{"formula": "amorphous Ga-Zn-O with Ga:Zn = 1:5", "case": "Zn atom (bonded to 4 O; 2.60 Å from the defect) at interstitial H (charge +1; as a hydroxyl; nearest metals Zn at 2.6 Å, Zn at 2.7 Å, Zn at 2.8 Å, Zn at 3.0 Å and Zn at 3.0 Å)", "xc": "DFT-r2SCAN", "remark": "such values missed their lab check; a learned potential made the glass; includes a lasting rearrangement of the glass", "nuclear quadrupole coupling constant C_Q of ⁶⁷Zn [MHz]": -22.4, "EFG asymmetry parameter η": 0.72}
{"formula": "rutile TiO2", "case": "(100) film strained 50% of the way to the lattice of MoO2, space group Pnnm", "xc": "r2SCAN+rVV10", "remark": "not checked against measurements", "energy of the strained cell relative to the stress-free cell [meV per formula unit]": 40.0, "average biaxial stress (+ tensile, − compressive) [GPa]": -4.5, "imposed in-plane lattice strain via the basal cell edge (+ = tensile) [%]": 2.88, "in-plane epitaxial strain applied through c (positive for tension) [%]": -2.88}
{"formula": "beta-Si3N4", "case": "Sb replacing N (Sb_N), charge -3, spin 1/2, on the N site with 3 Si at a mean 1.74 Å, about C1 symmetry, nucleus: N with 3 Si at 1.71 to 1.82 Å, 4.61 Å from the atom with the most spin", "xc": "DD-PBE0 on HSE06 geometries", "remark": "this charge is never the stable one", "¹⁴N isotropic hyperfine coupling constant [MHz]": 11.3, "nitrogen-14 anisotropic hyperfine parameter (A∥ − a)/2 [MHz]": 1.18, "¹⁴N NQCC [MHz]": -2.33, "spin density integrated over the atom's Voronoi cell [electrons]": 0.029}
{"formula": "amorphous Ga-Zn oxide (Ga:Zn = 1:2)", "case": "Zn atom (neighbours O at 2.01, 2.03 and 2.15 Å; nearest metal Zn at 2.90 Å; 1.8 Å from the defect) with the most spin in its sphere at an O vacancy (charge +1; the missing O was bonded to 4 Zn; nearest metals Zn at 1.8 Å, Zn at 2.4 Å, Zn at 2.5 Å, Zn at 2.5 Å and Ga at 3.2 Å)", "xc": "DFT-r2SCAN", "remark": "not checked against measurements; a learned potential made the glass; the isotropic part lacks core polarization; this form is never the stable one in HSE06", "isotropic ⁶⁷Zn hyperfine coupling constant [MHz]": 544, "⁶⁷Zn HFC tensor principal value of least magnitude [MHz]": 535, "⁶⁷Zn hyperfine coupling Ayy (intermediate-magnitude principal value) [MHz]": 536, "largest-magnitude principal value of the ⁶⁷Zn hyperfine tensor [MHz]": 561}